First-principles data

Within DFT-PBEsol, Ni2SrP2 (I4/mmm) is found to have a resistivity ρ at 300 K of 32.8 μΩ cm.